Within MACE-MPA-0 (machine-learned potential), Al3BN3Sb in Amm2 is found to have a V/N of 14 A^3/atom.